According to r2SCAN on HSE06 geometries, phosphorus on the oxygen site (PO) in monoclinic HfO2 (P21/c, no. 14) (charge +2, spin 1/2, on the O site with 3 Hf at a mean 2.08 Å, about C1 symmetry, nucleus: O with 3 Hf at 2.07 to 2.17 Å and 1 P at 2.36 Å, 2.36 Å from the atom with the most spin) (remark: this charge is never the stable one; in a test radical the isotropic part was over 25% off the all-electron value) has an isotropic ¹⁷O hyperfine coupling a of -22.3 MHz and an axial ¹⁷O hyperfine coupling b (A∥ = a + 2b) of -9.26 MHz. According to PBEsol on HSE06 geometries, B on Si's site next to Ge on Si's site in alpha-quartz SiO2 (P3221) (charge +1, spin 1, about C1 symmetry, nucleus: O with 1 B at 1.43 Å and 1 Ge at 1.79 Å, 2.49 Å from the atom with the most spin) (remark: HSE06, which gave the structure, may spread the hole too far) has an isotropic ¹⁷O hyperfine coupling a of -17.1 MHz, an axial ¹⁷O hyperfine coupling b (A∥ = a + 2b) of -27.2 MHz, a quadrupole coupling eQVzz/h of ¹⁷O of 6.11 MHz and a net spin on the atom (in its Voronoi cell) of 0.380 electrons.